Calculations on P on C's site next to Ti on Si's site in 4H-SiC (P63mc) (on the quasi-cubic site of C and the quasi-cubic site of Si, net spin 0 μB at charge +1 and 1 μB at charge 0) with DD-r2SCAN yield an E(0/+) - E_VBM of 2.47 eV and an E_CBM - E(0/+) of 1.03 eV.